Computed values

Task: estimate the PBEsol+D3(BJ) result for trigonal Te (space group P3221) (+1.6% biaxial strain in the (0001) plane).
Answer: E_strained − E_unstrained 1.998 meV per atom and average of the two in-plane principal stresses (tension taken as positive) 0.784 GPa

Task: estimate the MACE-MPA-0 (machine-learned potential) result for Y₃Sc₂AlN₆ (space group P3m1, #156) (-1% (0001) biaxial strain).
Answer: E_strained − E_unstrained 3.328 meV per atom and average of the two in-plane principal stresses (tension taken as positive) -4.321 GPa

Q: What does DFT (PBEsol) give for Na2HCl (space group R-3m) (-1.6% biaxial strain in the (0001) plane)?
A: The E_strained − E_unstrained is 1.601 meV per atom and the average of the two in-plane principal stresses (tension taken as positive) is -0.840 GPa.

Task: estimate the PET-OMat-S (machine-learned potential) result for a nanosheet of tin(II) oxide (SnO) (εyy = +2.4%, other strain components zero, y in-plane and ⊥ shortest lattice vector).
Answer: E_strained − E_unstrained 2.375 meV per atom and uniaxial stress (tension positive) 0.853 N/m

Task: estimate the PBE+D3(BJ) result for TiSnSe₄ (space group P3m1, #156) (uniaxial strain ε = +2.25% along [0001]).
Answer: E_strained − E_unstrained 1.067 meV per atom and applied uniaxial stress (σ > 0 for tension) 0.706 GPa

Task: estimate the PET-MAD-S 1.6 (machine-learned potential) result for a nanosheet of BiSb₃Se₄Te₂ (biaxially strained in plane by +0.8%).
Answer: E_strained − E_unstrained 0.858 meV per atom and average in-plane stress σ2D (+ tensile, − compressive) 0.558 N/m

Task: estimate the PET-MAD-S 1.6 (machine-learned potential) result for Sr₄Bi₃ (space group I-43d, #220) (+2.4% uniaxial deformation along [111], cell otherwise fixed).
Answer: E_strained − E_unstrained 2.889 meV per atom and applied uniaxial stress (σ > 0 for tension) 1.027 GPa

Task: estimate the PET-MAD-S 1.6 (machine-learned potential) result for MgSiAs2O8 (space group Amm2) (-2% uniaxial strain along [010]).
Answer: E_strained − E_unstrained 4.260 meV per atom and applied uniaxial stress (σ > 0 for tension) -6.174 GPa